Calculations on a (110)-oriented tetragonal Al4 Cu1 Ir5 surface (P4/mmm, #123) (6.3-Å-thick slab) with r2SCAN yield a nearest-neighbor distance averaged over all atoms of 2.537 angstrom, a separation of the film's two opposite outermost atomic planes of 4.380 angstrom and a closest atom–atom distance of 2.482 angstrom.